Computed values

Formula	Symmetry	Case	Theory	Remark	Substitution energy E_sub [eV]
ZrTeS4	#31	As replacing S (site 1 of 4), 1 out of 16	r2SCAN+D3(BJ)	-	2.35
Nb4ZnSi	#124	In replacing Si, 1 out of 4	r2SCAN meta-GGA	-	3.13
bixbyite-type V2O3	-	Co replacing vanadium (site 1 of 2), 1 out of 16	r2SCAN meta-GGA	doubtful: the reference from which the result counts may be unsound	2.87
Mg3Zn5Se4Te4	#6	Cd replacing Zn (site 1 of 5), 1 out of 10	MACE-MPA-0 (machine-learned potential)	-	0.11
Bi2STeI2	-	Br replacing I (site 2 of 2) in a sheet, 1 out of 12	r2SCAN meta-GGA	-	-0.34
Heusler NbCo2Al	#225	Ge replacing Al, 1 out of 8	r2SCAN meta-GGA	-	0.58
mitrofanovite Pt3Te4	-	Fe replacing Pt (next to 3 Pt and 3 Te), 1 out of 12	r2SCAN meta-GGA	-	1.04
Ti5Ta3N4	#99	C replacing N (site 4 of 4), 1 out of 16	r2SCAN meta-GGA	doubtful: the cells may differ in a second way, such as a distortion that only some of them made, so their differences needn't come from the stated change	1.30